First-principles data

At the B3LYP-D4/C-PCM with 12 explicit outer waters level, [Cd(C6H4O2)(H2O)3](aq) (square pyramidal, singlet, ligand bound by 2 phenolic O; ligand, in any protonation state: catecholate) shows a mean bond length from Cd to the ligand's phenolic O of 2.240 Å, an average Cd–O distance to the coordinated water molecules of 2.306 Å, a number of hydrogen bonds donated to outer-sphere water molecules of 6 and a nHB accepted from outer-shell waters of 6.